r2SCAN + Boltzmann transport with a constant mean free path predicts that Li3Al2 in R-3m, #166 (r2SCAN structure) (remark: this method missed its lab check) has a low-field ordinary Hall constant at 295 K for a field applied along the a direction (positive if hole-like) of 2.40 ×10⁻¹⁰ m³/C, a low-field ordinary R_H (295 K, H ∥ c) of 6.69 ×10⁻¹⁰ m³/C and an ordinary ⟨R_H⟩ (295 K, B → 0, orientation average) of 3.83 ×10⁻¹⁰ m³/C.
PBEsol + Boltzmann transport with a constant relaxation time gives TaGa3 in I4/mmm (r2SCAN structure) (remark: the same calculation in r2SCAN missed its lab check on Hall coefficients for a constant mean free path; the mean Hall coefficient's sign depends on the scattering that is assumed) a low-field ordinary Hall constant at 295 K for a field applied along the a direction (positive if hole-like) of -22.1 ×10⁻¹⁰ m³/C, a low-field ordinary R_H (295 K, H ∥ c) of 14.3 ×10⁻¹⁰ m³/C and an ordinary ⟨R_H⟩ (295 K, B → 0, orientation average) of -9.95 ×10⁻¹⁰ m³/C.
r2SCAN + Boltzmann transport with a constant relaxation time predicts that skutterudite rhodium triphosphide (r2SCAN structure) (remark: this method missed its lab check on Hall coefficients for a constant mean free path; its Fermi surface is small, so slight doping could change this greatly; the mean Hall coefficient's sign depends on the scattering that is assumed) has a weak-field ordinary Hall coefficient at 295 K of 383 ×10⁻¹⁰ m³/C.
PBEsol + Boltzmann transport with electron-phonon scattering predicts that L12 ZrRh3 (remark: the same calculation in r2SCAN missed its lab check on Hall coefficients for a constant mean free path) has a weak-field ordinary Hall coefficient at 295 K of 2.47 ×10⁻¹⁰ m³/C and a lattice-scattering-limited Hall mobility at 295 K of 22 cm² V⁻¹ s⁻¹.